Calculated properties

HSE run on scandium molybdenum oxide (Sc3MoO6) in R-3 finished: calculated band gap = 3.02 eV
r2SCAN+U (on a learned potential's structures, which DFT didn't relax again where its forces were small, with any size correction from that potential's own relaxations) run on B2FeO4 in P-1 finished: migration barrier for interstitial H along the easiest path = 0.917 eV